Computed values

compound; functional; energy difference ΔE vs. the rutile-type polymorph [meV/atom]
fluorite-type germanium oxide; PBE; 662.3